Computed values

Formula	Case	Method	Remark	Energy change on adsorption of the intact molecule (negative if bound) [eV]
amorphous SiO2 with 4.1 OH per nm²	SiHCl3 adsorbed, 1.45 nm² cell	rev-vdW-DF2//r²SCAN+rVV10	not checked against measurements; one patch of a glass that a learned potential made; the slab has a lower form	-0.58